Simulation summary

Within PBEsol, the (100) V3B2 surface (P4/mbm, tetragonal) (8.5 Å thick layer) is found to have a γ_surf of 4.29 J m-2. Within PET-MAD-S 1.6 (machine-learned potential), the (10-10) C14 ZrAl2 surface (4.6 Å thick layer) is found to have a γ_surf of 1.77 J m-2. the (10-10) HfMoP surface (P-62m, hexagonal) (18.0 Å thick layer) was studied in PBE, where its γ_surf equals 2.23 J m-2. Within PBEsol, the (010) Sn3Ge3SeS2Te3 surface (Cm, monoclinic) (12.4 Å thick layer) is found to have a γ_surf of 0.30 J m-2. In the lab, In (I4/mmm) shows a mean surface energy of 0.674 J/m² (high temperature, near melting point). the (110) In surface (Fm-3m, cubic) (10.1 Å thick layer) was studied in LDA (remark: doubtful: it includes the strain energy of another functional's geometry), where its γ_surf equals 0.49 J m-2. Within WC, the (010) ordered Hf0.5Zr0.5Si surface (P21/m, monoclinic) (7.6 Å thick layer) (remark: doubtful: it includes the strain energy of another functional's geometry) is found to have a γ_surf of 2.02 J m-2. The (11-20) surface of ScGaN2 (P3m1) (5.0 Å film) was studied in PET-OMAD-S+D3(BJ) (machine-learned potential), where its γ_surf equals 1.92 J m-2. Within optB86b-vdW, the (010) Fe3Ni surface (Cmmm, orthorhombic) (5.8 Å thick layer) (remark: doubtful: it includes the strain energy of another functional's geometry) is found to have a γ_surf of 2.64 J m-2. the (010) ordered ZnS0.75Se0.25 surface (Cm, monoclinic) (7.8 Å thick layer) was studied in LDA (remark: doubtful: it includes the strain energy of another functional's geometry), where its γ_surf equals 0.65 J m-2. Within PBE, the (10-10) Ni2In3 surface (P-3m1, trigonal) (3.8 Å thick layer) (remark: doubtful: it includes the strain energy of another functional's geometry) is found to have a γ_surf of 1.15 J m-2. the (110) L10 NiFe surface (5.2 Å thick layer) was studied in PBEsol, where its γ_surf equals 2.74 J m-2. The (110) surface of HfTiC2 (P4/mmm) (11.2 Å film) was studied in rev-vdW-DF2 (remark: doubtful: it includes the strain energy of another functional's geometry), where its γ_surf equals 1.94 J m-2. Within PBE, the (001) FeNi2 surface (I4/mmm, tetragonal) (5.3 Å thick layer) is found to have a γ_surf of 2.11 J m-2. Within PBEsol, the (001) rutile-type IrO2 surface (4.7 Å thick layer) is found to have a γ_surf of 2.95 J m-2. the (11-20) CaZn2AsSb surface (P3m1, trigonal) (6.4 Å thick layer) was studied in r²SCAN (remark: doubtful: it includes the strain energy of another functional's geometry), where its γ_surf equals 0.61 J m-2. the (010) ordered W0.6Mo0.4 surface (Fmmm, orthorhombic) (6.7 Å thick layer) was studied in vdW-DF2 (remark: doubtful: it includes the strain energy of another functional's geometry), where its γ_surf equals 2.67 J m-2. the (110) chalcopyrite ZnSnAs2 surface (I-42d, tetragonal) (4.1 Å thick layer) was studied in PW91 (remark: doubtful: it includes the strain energy of another functional's geometry), where its γ_surf equals 0.45 J m-2. Within r²SCAN, the (11-20) CdZnSSe surface (R3m, rhombohedral) (6.0 Å thick layer) is found to have a γ_surf of 0.36 J m-2. the (100) In2GaAs2Sb surface (Imm2, orthorhombic) (8.6 Å thick layer) was studied in r²SCAN, where its γ_surf equals 0.54 J m-2. the (010) TiAl2 surface (Cmmm, orthorhombic) (6.1 Å thick layer) was studied in PBE, where its γ_surf equals 1.57 J m-2. the (100) Sr4PdPb surface (Pmn21, orthorhombic) (8.0 Å thick layer) was studied in PET-OMAD-S (machine-learned potential), where its γ_surf equals 0.35 J m-2. Experimentally, SiO2 (quartz, P3121) has a mean surface energy of 0.78 J/m² (powder). the (0001) alpha-quartz SiO2 surface (16.4 Å thick layer) was studied in rigid-ion Morse (force field), where its γ_surf equals 2.59 J m-2. Within r²SCAN, the (001) ordered Hf0.25Zr0.75O2 surface (Immm, orthorhombic) (10.4 Å thick layer) is found to have a γ_surf of 1.25 J m-2. the (10-10) Mn3Ir surface (P63/mmc, hexagonal) (8.9 Å thick layer) was studied in SevenNet-l3i5 (machine-learned potential), where its γ_surf equals 2.40 J m-2. the (010) TaWMo surface (Amm2, orthorhombic) (4.5 Å thick layer) was studied in EAM (force field), where its γ_surf equals 2.23 J m-2. the (10-10) Ta2NbC3 surface (P-3m1, trigonal) (10.9 Å thick layer) was studied in BLYP (remark: doubtful: it includes the strain energy of another functional's geometry), where its γ_surf equals 2.62 J m-2. In experiments on CdO (Fm-3m), the mean surface energy is 0.5 J/m² (rough surface enthalpy from heat of dissolution of powder, heat of solution calorimetry). the (110) zinc-blende CdO surface (7.2 Å thick layer) was studied in PBE+D3, where its γ_surf equals 1.04 J m-2. the (100) ordered Ta0.5Nb0.5P surface (Imm2, orthorhombic) (8.3 Å thick layer) was studied in PBE, where its γ_surf equals 2.41 J m-2. The (111) surface of vacancy-ordered double perovskite Cs2SnBr6 (Fm-3m) (18.7 Å film) was studied in PBEsol, where its γ_surf equals 0.07 J m-2. Within PET-OMat-S (machine-learned potential), the (100) Ni3Sn surface (Pmmn, orthorhombic) (10.5 Å thick layer) is found to have a γ_surf of 1.39 J m-2. Within PBE+D4, the (11-20) SrCu2Ga surface (R-3m, rhombohedral) (4.2 Å thick layer) (remark: doubtful: it includes the strain energy of another functional's geometry) is found to have a γ_surf of 1.08 J m-2. Within PBEsol, the (001) FeB surface (Pnma, orthorhombic) (5.9 Å thick layer) is found to have a γ_surf of 3.28 J m-2.